First-principles data

| Crystal | Case | Method | Remark | Result |
|---|---|---|---|---|
| a free-standing (101) film of 2 cation layers cut from tetragonal (P42/nmc) HfO2 | indexed on a 3.6 × 3.6 × 5.2 Å cell, with 4 H2O taken up on each face per 45 Å² cell | r2SCAN+rVV10 | not checked against measurements; it may have no barrier to the lower form; only metastable | average bond length d_avg of surface O coordinated to 3 metal atoms 2.10 Å; average Bader charge on surface O atoms bonded to 3 cations -1.29 e; average bond length d_avg of surface O coordinated to 4 metal atoms 2.24 Å; average Bader charge on surface O atoms bonded to 4 cations -1.34 e; mean surface M–(μ_1-OH) distance 2.09 Å; average Bader charge per surface OH with 1 cation neighbor -0.69 e |
| vacuum-separated ZrO2 (011) slab containing 8 cation planes and constructed from the non-centrosymmetric orthorhombic structure (space group Pca2_1) | polar axis along c, 2 H2O adsorbed on each surface per 38 Å² cell | r2SCAN+rVV10 | not checked against measurements; it may have no barrier to the lower form; only metastable | average M–O_3c bond length on the positive polar face 2.12 Å; ⟨q_Bader⟩ of O_3c at the positive polar surface -1.31 e; ⟨d(M–OH)⟩ for OH bound to 1 cation on the P+ face 2.09 Å; mean net charge from Bader analysis of OH with 1 cation neighbour on the polarisation's positive face -0.71 e; mean length of the bonds from OH to its 2 coordinating metal ions at the positive polar termination 2.22 Å; average Bader charge of OH coordinated to 2 cations on the positively polarized surface -0.72 e |
| vacuum-separated Hf0.5Zr0.5O2 (111) slab containing 8 cation planes and constructed from the non-centrosymmetric orthorhombic structure (space group Pca2_1) | polar direction c, Hf/Zr/Hf/Zr plane sequence, each surface loses 4 O per 45 Å² cell and gains 2 F per O lost | r2SCAN+rVV10 | not checked against measurements | average M–O_3c bond length on the positive polar face 2.09 Å; ⟨q_Bader⟩ of O_3c at the positive polar surface -1.28 e; average M–O_4c bond length on the positive polar face 2.23 Å; ⟨q_Bader⟩ of O_4c at the positive polar surface -1.34 e |